Computed values

TiTa4B6 (Cmmm, No. 65) was studied in r2SCAN, where its volume equals 11 Å³/atom.

Within r2SCAN, ScCrOSe2 (Pnma, No. 62) is found to have a volume of 17 Å³/atom.

SmInS3 (Pmc2_1, No. 26) was studied in r2SCAN, where its volume equals 23 Å³/atom.

Within r2SCAN, Mg16InAl12 (I-43m, No. 217) is found to have a volume of 20 Å³/atom.